Simulation summary

1. PbTiO4 [P21212, orthorhombic]: r²SCAN+rVV10 enthalpy of formation -2.15 eV per atom
2. KTl2ScF6 [Fm-3m]: r2SCAN enthalpy of formation -3.08 eV per atom
3. CrTa9Nb2S6 [Pma2]: vdW-DF3-opt2 enthalpy of formation -0.62 eV per atom
4. Y5C3P [Cmcm, orthorhombic]: r2SCAN enthalpy of formation -0.75 eV per atom
5. Sn2O4Se [P2/m, monoclinic]: r²SCAN+rVV10 enthalpy of formation -1.61 eV per atom
6. MnRu7Si8 [R3, rhombohedral]: r2SCAN enthalpy of formation -0.63 eV per atom
7. SnIrTeSe6 [P-31c, trigonal]: r²SCAN+rVV10 enthalpy of formation -0.30 eV per atom
8. In2MoO3 [P-1, triclinic]: r2SCAN enthalpy of formation -1.46 eV per atom
9. GeV2S4 [Fd-3m, cubic]: r2SCAN enthalpy of formation -0.93 eV per atom
10. Nb2MnPd [I4/mmm, tetragonal]: r2SCAN enthalpy of formation 0.08 eV per atom
11. MoBO3 [R-3c, rhombohedral]: r2SCAN enthalpy of formation -2.17 eV per atom
12. InAlO3 [P63/mmc, hexagonal]: r²SCAN+rVV10 enthalpy of formation -2.61 eV per atom
13. Y2VTe5 [C2/m, monoclinic]: r²SCAN+rVV10 enthalpy of formation -1.18 eV per atom
14. Li2TlBi [R-3m]: r²SCAN+rVV10 enthalpy of formation -0.38 eV per atom
15. B2TeS2 [P2/m, monoclinic]: r²SCAN+rVV10 enthalpy of formation -0.36 eV per atom
16. In4As2Se3 [C2, monoclinic]: r²SCAN+rVV10 enthalpy of formation -0.50 eV per atom
17. CrGeV2O6 [R3]: r²SCAN+rVV10 enthalpy of formation -2.35 eV per atom
18. TaGaC [P3m1, trigonal]: r2SCAN enthalpy of formation -0.40 eV per atom
19. BaZrSnO5 [C2/m]: r2SCAN enthalpy of formation -2.88 eV per atom
20. Sc2TiSnO6 [R-3, rhombohedral]: r²SCAN+rVV10 enthalpy of formation -3.23 eV per atom
21. Ga2MoO5 [Pnnm, orthorhombic]: r2SCAN enthalpy of formation -2.01 eV per atom
22. BaWCu2 [P-3m1, trigonal]: r2SCAN enthalpy of formation 0.04 eV per atom
23. Pd2Au2MoTe5 [P-1, triclinic]: r²SCAN+rVV10 enthalpy of formation -0.23 eV per atom
24. Mn13O16(PO4)2 [F222, orthorhombic]: r²SCAN+U enthalpy of formation -2.12 eV per atom